DFT results

Compound  Symmetry  Case  Theory  Remark  Result
amorphous Ga2O3  -  Ga atom (with a share of the trapped electrons; neighbours O at 1.85, 1.89 and 1.97 Å; nearest metal Ga at 2.44 Å; 5.19 Å from the defect) at interstitial H (charge -1; as a hydroxyl; nearest metals Ga at 2.4 Å, Ga at 2.5 Å, Ga at 2.6 Å, Ga at 2.6 Å and Ga at 2.9 Å)  LAK ΔSCF on r2SCAN geometries  not checked against measurements; a learned potential made the glass; metals trap two of the electrons; includes a lasting rearrangement of the glass; without the cell's charged background, about 0.2 eV higher per unit of positive charge  gallium 2p core-level binding energy minus its mean value in the film without defects 0.22 eV
amorphous indium gallium zinc oxide with an atomic ratio of In:Ga:Zn = 2:1:3  -  Zn atom (neighbours O at 1.92, 1.92 and 2.03 Å; H at 1.70 Å; nearest metal Ga at 2.96 Å; 1.7 Å from the defect) at an O vacancy holding one H (charge -1; as H on metal; the missing O was bonded to 2 In and 2 Zn; nearest metals Zn at 1.8 Å, Zn at 1.9 Å, In at 2.4 Å, In at 3.1 Å and Zn at 3.5 Å)  r2SCAN ΔSCF  not checked against measurements; a learned potential made the glass; the structure isn't a minimum in HSE06; it may ionize in a larger cell; metals trap two of the electrons, and in HSE06 such forms are almost never as stable as charge +1; without the cell's charged background, about 0.2 eV higher per unit of positive charge  zinc 2p core-level binding energy minus its mean value in the film without defects 0.34 eV
a-In-Zn-O (cation ratio In:Zn = 2:1)  -  O atom (neighbours Zn at 1.94 Å (which has 4 O), In at 2.05 Å (4 O), In at 2.10 Å (5 O); 3.28 Å from the defect) at an O vacancy holding one H (charge +1; as H on metal; the missing O was bonded to 1 In and 2 Zn; nearest metals Zn at 1.9 Å, In at 1.9 Å, Zn at 2.4 Å, In at 3.4 Å and In at 3.5 Å)  DFT-r2SCAN  not checked against measurements; a learned potential made the glass; without the cell's charged background, about 0.2 eV higher per unit of positive charge; with the core hole its sign may differ  O 1s BE shift (initial state only) vs. mean O BE of the defect-free film -0.08 eV; change in the atom's initial-state O 1s binding energy on introducing the defect -0.22 eV
Ni  Fm-3m  (11 -1 1) surface, unreconstructed, vicinal to (100)  r2SCAN+rVV10 on rescaled PBEsol geometries  not checked against measurements  specific surface energy 2.9 J/m^2
missing O atom near the interface of a HfO2 film on GaN(0001)  -  1.5 Å into amorphous HfO2 from interface 2 (N face, (000-1), of GaN), site bonded to 3 Hf  DFT-HSE06  one site in one model; the glass itself may hold the carrier; a nearby site is lower; a lower state of another sort isn't counted; the defect moves or rebonds away from this site; a lower structure may be missing; this method missed its lab check; includes rebonding  position of the vertical +1 → +2 level above the top of the valence band of GaN 1.11 eV; total mass-weighted displacement, +2/+1 16.6 amu^½ Å
bare ruthenium (0001) substrate  -  loss peak (mostly the umbrella of CH3 bonded to three Ru) in the infrared difference spectrum (after less before, reacting groups only, field normal to the surface, 20 cm-1 line width) of the step Me* → CH2* + H* (earlier: Me is adsorbed alone), 1.0 nm² supercell  r2SCAN+rVV10  such values missed their lab check in r2SCAN+rVV10; the product may have lower forms  ω_harm 1190 cm-1
amorphous indium gallium zinc oxide with an atomic ratio of In:Ga:Zn = 2:1:2  -  O atom (bonded to 3 In and 1 Zn; 3.79 Å from the defect) at an O vacancy holding one H (charge +1; as H on metal; the missing O was bonded to 1 In and 3 Zn; nearest metals Zn at 1.9 Å, Zn at 2.3 Å, Zn at 2.5 Å, In at 2.8 Å and Zn at 3.8 Å)  LAK on r2SCAN geometries  such values missed their lab check; a learned potential made the glass  ¹⁷O quadrupolar coupling constant C_Q -2.26 MHz
4H-SiC  P63mc  Rh on Si's site, 4H polytype, charge 0, spin 1/2, on the hexagonal site of Si, about Cs symmetry  DD-PBE0 on HSE06 geometries  -  net spin magnetization summed over all C sites 0.43 electrons; net spin magnetization summed over all Rh sites 0.40 electrons; net spin magnetization summed over all Si sites 0.17 electrons